Computed values

r2SCAN+rVV10 run on rhombohedral BFO (space group R3c) finished: highest spin magnetic moment among all atomic sites = 3.874 μ_B [observed: ordered moment 3.7 μB (perovskite, for Fe, neutron diffraction)]